Calculated properties

1. BaFe$_2$H$_6$ (P6/mmm): PET-OMat-S (machine-learned potential) Voigt–Reuss–Hill shear modulus 26.20 GPa, isotropic Young's modulus in the Voigt–Reuss–Hill (VRH) scheme 66.55 GPa, C$_{11}$ 96.28 GPa, C$_{12}$ 32.72 GPa, C$_{13}$ 26.21 GPa, C$_{33}$ 75.65 GPa
2. Ga$_3$PAs$_2$ (P3m1): DD-RSH-CAM calculated largest gap near E$_F$ 1.644 eV, calculated energy gap between occupied and unoccupied states 1.644 eV
3. Mg$_2$LaSi$_2$ (I4/mmm), neutral vacancy on the Mg sublattice, 25-atom supercell, elemental reference states: mBEEF (remark: doubtful: it includes the strain energy of another functional's geometry) defect formation enthalpy ΔH$_f$ 1.50 eV
4. PdAu$_2$Sn$_2$Sb$_2$ (C2/m), (110) surface plane, thickness t = 11.8 Å: r2SCAN meta-GGA E$_{vac}$ − E$_F$ 4.50 eV
5. Li$_4$Ca$_3$Si$_2$N$_6$ (C2/m), neutral antisite Li on the Ca sublattice (8-fold site), 30-site supercell: DSH calculated largest gap near E$_F$ 3.693 eV, calculated energy gap between occupied and unoccupied states 0.000 eV, total magnetization of the cell 1 μ_B, largest on-site spin moment 0.097 μ_B
6. θ-Al$_2$Cu: HISS density of states within about 0.4 eV of the Fermi energy 0.276 states/eV per atom
7. SrMgCu$_{10}$ (Pmmm), Ag substitutional on Cu (site 4 of 5), site fraction 1/40: r2SCAN meta-GGA density of states within about 0.4 eV of the Fermi energy 0.337 states/eV per atom
8. Ga$_5$NAs$_4$ (Imm2), neutral vacancy on the As sublattice (site 1 of 2), 30-site supercell: r2SCAN meta-GGA density of states within about 0.4 eV of the Fermi energy 0.159 states/eV per atom
9. Ca$_2$Ag$_4$ZnAl$_3$ (P-4m2), Pb substitutional on Ag (site 3 of 3), site fraction 1/16: HSE06 hybrid DFT ΔE$_{sub}$ -0.15 eV
10. TlCrOsO$_6$ (P312), (11-20) surface plane, thickness t = 7.6 Å: DFT (PBEsol) net magnetization 0.11 μB/atom
11. CaScAu4 (P4/mmm), Pt substituting for Au (next to 5 Au, 4 Ca and 1 Sc), 1 in 16: r2SCAN+SOC ΔE$_{sub}$ 0.18 eV
12. Nb$_3$W$_5$Mo$_8$ (Cmmm): r2SCAN meta-GGA lattice constant a 3.178 Å, unit-cell parameter b 4.504 Å, lattice parameter c 36.00 Å
13. Mg$_5$Si$_3$ (I4/mcm), Pb substitutional on Si (5-fold site), 16.7% Pb-doped: HSE06 hybrid DFT density of states within about 0.4 eV of the Fermi energy 0.276 states/eV per atom
14. Mn$_3$PtS$_8$ (R-3m): rVV10 bulk elastic modulus 40 GPa
15. PtCoGe, (010) film, about 9 Å thick (on the ordered crystal's own axes), with Ir for the outermost Co: HSE06 hybrid DFT density of states within about 0.2 eV of the Fermi energy 0.364 states/eV per atom
16. CaPd$_{12}$Sn$_3$ (P4/mmm), Sb substitutional on Sn (site 2 of 2), site fraction 1/6: r2SCAN meta-GGA density of states within about 0.4 eV of the Fermi energy 0.426 states/eV per atom
17. In3GaAs2P2 (Pmm2): MACE-MPA-0 (machine-learned potential) average volume per atom 26.7 Å3/atom
18. Ga$_3$Al$_2$PAs$_4$ (Cm), (010) surface plane, thickness t = 4.0 Å: r2SCAN+D3(BJ)-ATM ionisation energy 5.70 eV
19. YGaF$_6$ (Fm-3m): r2SCAN meta-GGA lattice constant a 8.111 Å
20. ordered LuSe$_{0.25}$S$_{0.75}$ (Pm-3m): HSE06 hybrid DFT calculated E$_g$ 0.00 eV
21. SrVZnF$_6$ (P312), (11-20) surface plane, thickness t = 10.8 Å: vdW-DF-cx net magnetization 0.33 μB/atom
22. Mg$_2$Zr$_2$PdAuIn$_2$ (P-4m2): r2SCAN meta-GGA reflectivity R(λ = 589 nm) 42.96 %, real part of the complex refractive index at 589 nm 2.817, 589 nm extinction coefficient 2.277, real part of the complex refractive index at 193 nm 1.399, 193 nm extinction coefficient 2.534
23. Cd$_2$Zn$_2$Hg$_2$S$_3$Se$_3$ (Cm): r2SCAN meta-GGA formation energy from the elements -0.61 eV/atom
24. K$_2$MgCl$_2$I$_2$ (I4/mmm), neutral interstitial H atom, 35-atom supercell, elemental reference states: MACE-MPA-0 (machine-learned potential) defect formation enthalpy ΔH$_f$ 1.77 eV